r²SCAN+rVV10//rev-vdW-DF2 run on CH3CHI adsorbed on Ir(111) precovered with 2.5 Me-amd per nm², 1.61 nm² cell, Me-amd: N,N'-dimethylacetamidinate (remark: the same calculation in rev-vdW-DF2 missed its lab check on clean surfaces) finished: formation energy E_f with respect to gaseous CH₄, HI and H₂ = 0.52 eV
LAK on r²SCAN geometries run on amorphous GaZnO_x (Ga/Zn = 1/5), O atom (bonded to 1 Ga and 2 Zn at 1.79 to 1.95 Å), defect-free, quenched sample 7 (remark: such values missed their lab check; a learned potential made the glass; the sign means little, as η is near 1) finished: ¹⁷O quadrupole coupling C_Q (eQV_zz/h) = -3.52 MHz
r²SCAN+rVV10//rev-vdW-DF2 run on SiHCl₃ adsorption on the Ru/Si-terminated CsCl-type RuSi(110) surface bearing 7.2 Cl per nm², 0.97 nm² cell (remark: the same calculation in rev-vdW-DF2 missed its lab check on clean surfaces) finished: adsorbate binding energy (negative = attractive) = -0.41 eV
rev-vdW-DF2 run on CH₂NH* → CH₂N* + H* on the Al-terminated Ni₂Al₃(101̄1) surface (remark: this method missed its lab check; the surface itself rearranges) finished: transition-state energy relative to the adsorbed reactant = 1.59 eV, transition-state energy referenced to the vapour-phase reactant = -1.03 eV
HSE06 on r²SCAN geometries run on amorphous InZnO_x (In/Zn = 1/1), In atom (bonded to 5 O; to 6 O without the defect; 3.99 Å from the defect) at an O vacancy holding two H (charge +2; as one H on metal and a hydroxyl; the missing O was bonded to 3 In; nearest metals In at 1.9 Å, In at 2.3 Å, In at 2.7 Å, Zn at 3.3 Å and Zn at 3.4 Å) (remark: such values missed their lab check, which had only other elements; a learned potential made the glass; includes a lasting rearrangement of the glass) finished: ¹¹⁵In C_Q = 354 MHz
LAK on r²SCAN geometries run on In-Ga-Zn oxide (amorphous, 3:2:1 metal atomic ratio), O atom (bonded to 2 In, 1 Ga and 1 Zn at 1.90 to 2.23 Å), defect-free, quenched sample 8 (remark: such values missed their lab check; a learned potential made the glass) finished: ¹⁷O quadrupole coupling C_Q (eQV_zz/h) = 1.78 MHz
r²SCAN with semicore states run on amorphous GaZnO_x (Ga/Zn = 1/1), O atom (bonded to 3 Ga at 1.85 to 2.04 Å), defect-free, quenched sample 7 (remark: such values missed their lab check; a learned potential made the glass) finished: ¹⁷O quadrupole coupling C_Q (eQV_zz/h) = 3.37 MHz
DFT (r2SCAN) run on ZB gallium(III) arsenide, Cᵢ center, net spin 1 μB at charge +1 and 2 μB at charge 0, in a metastable form at charge +1 (remark: the spin is unsure) finished: mass-weighted atomic displacement between the relaxed +1 and 0 charge states = 1.46 amu^½ Å, maximum displacement of any atom between the q = +1 and q = 0 geometries = 0.05 Å